a shorted capacitor of polar (Pca21) HfO2 (001) between B-ended ZrB2(0001) electrodes, 8 cation planes thick, AlB2-type ZrB2 strained to fit the film, abrupt single-domain model, polarization counted from cubic fluorite | TASK on r2SCAN+rVV10 geometries (remark: the same calculation in HSE06 missed its lab check) | hole barrier (interface that the polarization points toward) 1.87 eV